DFT results

- Cr3Nb3N [No. 227]: r²SCAN shear modulus G 119 GPa, modulus of elasticity in tension 301 GPa
- PrPd2P2 [I4/mmm]: r²SCAN shear modulus G 60 GPa, modulus of elasticity in tension 156 GPa
- V2Sr3O7 [No. 139]: r2SCAN+U shear modulus G 88 GPa, modulus of elasticity in tension 221 GPa
- Th3Co2Tl2 [Cmmm]: r²SCAN shear modulus G 30 GPa, modulus of elasticity in tension 81 GPa
- MoHf4C4 [No. 87]: r²SCAN shear modulus G 155 GPa, modulus of elasticity in tension 377 GPa
- orthorhombic Cu5CsS3: r²SCAN shear modulus G 17 GPa, modulus of elasticity in tension 44 GPa
- PbCuY [No. 186]: r²SCAN shear modulus G 51 GPa, modulus of elasticity in tension 125 GPa
- IrPr2Si3 [No. 191]: r²SCAN shear modulus G 69 GPa, modulus of elasticity in tension 171 GPa